First-principles data

We ran LDA on Pr (P63/mmc) and found that its DOS near E$_{F}$ (about ±0.2 eV) is 6.184 states/eV per atom, its average Fermi velocity is 1.091 10⁵ m/s, its spin polarization ratio near the Fermi energy is 67.06 % and its largest local spin magnetic moment μ$_{spin}$ is 1.695 μB. In the lab, Pr (α-dcph, P63/mmc) shows an ordered moment of 0.36 μB (for Pr).
We ran GGA-PBE on Cs$_{3}$CoF$_{6}$ (cesium cobalt fluoride) (#225) (remark: not the ground state) and found that its volume is 22.0 Å^3/atom.
We ran GGA-PBEsol on the MgZnHF$_{3}$ (110) surface (#63) (slab thickness = 13.5 Å) and found that its IP is 7.76 eV.
We ran GGA-PBE on the (100) surface of In2O3 (Pbcn) (16.0 Å film) and found that its E$_{vac}$ − E$_{CBM}$ is 4.98 eV. Experiment gives In2O3 (Ia-3) an electron affinity of 4.3 eV.
We ran PBE+SOC on MnZn (Pm-3m) and found that its DOS near E$_{F}$ (about ±0.4 eV) is 0.555 states/eV per atom and its largest local spin magnetic moment μ$_{spin}$ is 2.776 μB. As measured, Mn0.50Zn0.50 (alloy, β1, CsCl type, Pm-3m) has an ordered moment of 3.4 μB (for Mn, canted, total Mn moment, neutron diffraction).
We ran r²SCAN on an Y atom occupying a Zr lattice site (8-fold site) in Zr$_{3}$GeO$_{8}$ (#121) (1 of 6 replaced) (remark: doubtful: it includes the strain energy of another functional's geometry) and found that its energy of substitution is 2.32 eV.
We ran r²SCAN on HfZr$_{5}$N$_{6}$ (hafnium zirconium nitride) (#10) and found that its DOS near E$_{F}$ (about ±0.4 eV) is 0.311 states/eV per atom.
We ran rSCAN on the ordered Ge$_{0.75}$Si$_{0.25}$ (10$\bar{1}$0) surface (#186) (H-passivated thin film, t = 13.6 Å) and found that its calculated VBM–CBM gap is 0.90 eV.